Simulation summary

With PBEsol ΔSCF on r2SCAN+rVV10 geometries, we obtain for a surface Zr atom (bonded to 6 O, and to F of the adsorbate; 1.1 Å below the adsorbate-free surface's top heavy atom) beside intact adsorbed CHF3 on pristine monoclinic ZrO2(-111) (coverage 0.75 per nm²) (remark: its lab check passed, but had no case like this; its calibration, in a metal, may not carry over; less sure for a transition metal in a compound) a core-level Zr 3d5/2 binding energy (from the vacuum level of the adsorbate-free surface, calibrated to one measured line) of 186.62 eV.